According to DFT-r2SCAN, VWMn2Fe2AlSi (P-4m2) has a modulus of elasticity in shear of 164 GPa and a Young's modulus (Y) of 409 GPa.
At the DFT-HSE06 level, Ba24Zr3RuO31S (P4mm) shows a calculated energy band gap of 2.45 eV.